First-principles data

| Crystal | Space group | System | Functional | Calculated bandgap energy [eV] | experiment |
|---|---|---|---|---|---|
| α-stannous oxide | P4/nmm, No. 129 | (001) biaxial strain, ε = +1.2% | LDA | 0.24 | unstrained SnO (P4/nmm): band gap 0.7 eV (indirect, approximate) |
| hexagonal MoTaN2 | P-6, No. 174 | under uniaxial strain of +1% in the [11-20] direction | PBEsol | 0.00 | - |